Simulation summary

- orthorhombic ZrSc (space group Pmma), 1 + 1 superlattice: BLYP near-Fermi-level density of states (DOS, window half-width ≈ 0.4 eV) 1.416 states/eV per atom
- orthorhombic TaTi$_{2}$Fe$_{3}$Co$_{3}$Si$_{3}$ (space group Imm2): rVV10 near-Fermi-level density of states (DOS, window half-width ≈ 0.4 eV) 0.490 states/eV per atom, DOS spin polarization near E$_{F}$ 76.46 %, maximum local spin moment 0.765 μB
- tetragonal BaPtSnSi$_{2}$ (space group I4mm): PBEsol near-Fermi-level density of states (DOS, window half-width ≈ 0.4 eV) 0.333 states/eV per atom, Hill shear modulus 45.94 GPa, E$_{VRH}$ 117.8 GPa, elastic stiffness c11 148.8 GPa, elastic stiffness c12 61.74 GPa, elastic stiffness c13 60.96 GPa
- orthorhombic Ba$_{4}$In$_{3}$Ga$_{3}$Si$_{2}$ (space group Imm2): PBEsol near-Fermi-level density of states (DOS, window half-width ≈ 0.4 eV) 0.579 states/eV per atom, maximum phonon frequency at Γ (simulation cell) 304.1 cm-1
- cubic Pt (space group Fm-3m): LDA near-Fermi-level density of states (DOS, window half-width ≈ 0.4 eV) 1.487 states/eV per atom
- cubic MgScCu$_{4}$ (space group F-43m): WC near-Fermi-level density of states (DOS, window half-width ≈ 0.4 eV) 0.513 states/eV per atom
- monoclinic K$_{4}$Pb$_{2}$BiSb$_{3}$ (space group Cm): optB86b-vdW near-Fermi-level density of states (DOS, window half-width ≈ 0.4 eV) 0.515 states/eV per atom
- orthorhombic CsNa$_{2}$Bi (space group Pmmn): LDA (VWN) near-Fermi-level density of states (DOS, window half-width ≈ 0.4 eV) 0.411 states/eV per atom